DFT results

r²SCAN+rVV10 predicts that an unsupported 6-cation-layer (100) slab cleaved from ferroelectric o-ZrO$_{2}$ (Pca21) (polar axis c, with 1 HCl taken up on each face per 26 Å² cell) (remark: not checked against measurements) has an interlayer relaxation between cation layers 1 and 2 relative to the bulk (numbered from the surface, averaged over both faces) of 0.7 %, an interlayer relaxation between cation layers 2 and 3 relative to the bulk (numbered from the surface, averaged over both faces) of 0.5 % and an interlayer relaxation between cation layers 3 and 4 relative to the bulk (numbered from the surface, averaged over both faces) of 0.4 %.
r²SCAN+rVV10 predicts that an isolated slab of 6 cation layers cleaved from bulk rutile TiO$_{2}$ (P42/mnm) along the (100) plane (at +2% biaxial strain, bare) (remark: this method missed its lab check) has an interlayer relaxation between cation layers 1 and 2 relative to the bulk (numbered from the surface, averaged over both faces) of -1.1 %, an interlayer relaxation between cation layers 2 and 3 relative to the bulk (numbered from the surface, averaged over both faces) of 2.0 % and an interlayer relaxation between cation layers 3 and 4 relative to the bulk (numbered from the surface, averaged over both faces) of -0.5 %.
r²SCAN+rVV10 predicts that a slab model of the monoclinic HfO$_{2}$ (011) surface (P21/c, free-standing, 8 cation layers) (with 1 NH3 taken up on each face per 37 Å² cell) (remark: not checked against measurements) has an interlayer relaxation between cation layers 1 and 2 relative to the bulk (numbered from the surface, averaged over both faces) of -8.3 %, an interlayer relaxation between cation layers 2 and 3 relative to the bulk (numbered from the surface, averaged over both faces) of 2.8 %, an interlayer relaxation between cation layers 3 and 4 relative to the bulk (numbered from the surface, averaged over both faces) of -1.4 % and an interlayer relaxation between cation layers 4 and 5 relative to the bulk (numbered from the surface, averaged over both faces) of 0.9 %.
r²SCAN+rVV10 gives an unsupported 4-cation-layer (010) slab cleaved from ferroelectric o-Hf$_{0.5}$Zr$_{0.5}$O$_{2}$ (Pca21) (polar axis c, Hf and Zr in alternate planes, bare) (remark: this method missed its lab check) an interlayer relaxation between cation layers 1 and 2 relative to the bulk (numbered from the surface, averaged over both faces) of -3.7 % and an interlayer relaxation between cation layers 2 and 3 relative to the bulk (numbered from the surface, averaged over both faces) of 0.5 %.
r²SCAN+rVV10 gives the 6-cation-layer CeO$_{2}$(100) slab (fluorite, Fm-3m) in vacuum (with 1 H2O taken up on each face per 29 Å² cell) (remark: not checked against measurements) an interlayer relaxation between cation layers 1 and 2 relative to the bulk (numbered from the surface, averaged over both faces) of -0.4 %, an interlayer relaxation between cation layers 2 and 3 relative to the bulk (numbered from the surface, averaged over both faces) of 0.1 % and an interlayer relaxation between cation layers 3 and 4 relative to the bulk (numbered from the surface, averaged over both faces) of 0.0 %.
r²SCAN+rVV10 gives a free-standing (01-12)-cut membrane of corundum-structured Al$_{2}$O$_{3}$ (R-3c) comprising 14 cationic layers (indexed on a 4.8 × 4.8 × 13.0 Å cell, bare) (remark: this method missed its lab check) an interlayer relaxation between cation layers 1 and 2 relative to the bulk (numbered from the surface, averaged over both faces) of -9.8 %, an interlayer relaxation between cation layers 2 and 3 relative to the bulk (numbered from the surface, averaged over both faces) of 2.8 %, an interlayer relaxation between cation layers 3 and 4 relative to the bulk (numbered from the surface, averaged over both faces) of -1.1 %, an interlayer relaxation between cation layers 4 and 5 relative to the bulk (numbered from the surface, averaged over both faces) of 0.1 %, an interlayer relaxation between cation layers 5 and 6 relative to the bulk (numbered from the surface, averaged over both faces) of 0.0 % and an interlayer relaxation between cation layers 6 and 7 relative to the bulk (numbered from the surface, averaged over both faces) of 0.0 %.
r²SCAN+rVV10 gives a free-standing (110) film of 11 cation layers cut from zinc blende (F-43m) GaN (indexed on a 4.5 × 4.5 × 4.5 Å cell, bare) (remark: this method missed its lab check) an interlayer relaxation between cation layers 1 and 2 relative to the bulk (numbered from the surface, averaged over both faces) of -15.9 %, an interlayer relaxation between cation layers 2 and 3 relative to the bulk (numbered from the surface, averaged over both faces) of 3.9 %, an interlayer relaxation between cation layers 3 and 4 relative to the bulk (numbered from the surface, averaged over both faces) of -1.4 %, an interlayer relaxation between cation layers 4 and 5 relative to the bulk (numbered from the surface, averaged over both faces) of 0.3 % and an interlayer relaxation between cation layers 5 and 6 relative to the bulk (numbered from the surface, averaged over both faces) of -0.2 %.
r²SCAN+rVV10 gives an isolated AlN(0001) slab of 3 cation planes built from the P6_3mc wurtzite phase (2×2 cell, with 3 × (F⁻ added on the positive face and H⁺ added on the negative face) per 33 Å² cell) (remark: not checked against measurements) an expansion (+) or contraction (−) of the 1–2 cation layer spacing relative to bulk (numbering starts at the face the polarization points toward) of 0.3 % and an expansion (+) or contraction (−) of the 2–3 cation layer spacing relative to bulk (numbering starts at the face the polarization points toward) of 0.4 %.
r²SCAN+rVV10 gives a free-standing β-Ga$_{2}$O$_{3}$ (100) slab (C2/m phase) with 6 cation layers (indexed on a 12.2 × 3.0 × 5.8 Å cell, at +2% biaxial strain, bare) (remark: this method missed its lab check) an interlayer relaxation between cation layers 1 and 2 relative to the bulk (numbered from the surface, averaged over both faces) of 0.0 %, an interlayer relaxation between cation layers 2 and 3 relative to the bulk (numbered from the surface, averaged over both faces) of -1.3 % and an interlayer relaxation between cation layers 3 and 4 relative to the bulk (numbered from the surface, averaged over both faces) of -0.1 %.